Calculated properties

C54 TiSi2 (101) twin boundary with Mn substituting for Si, 1.24 solute atoms per square nanometre, a-axis shortest, c-axis longest by GGA-PBEsol (remark: not checked against measurements) → segregation energy from the same sort of site in bulk TiSi2 (negative if bound) at the most stable site -0.79 eV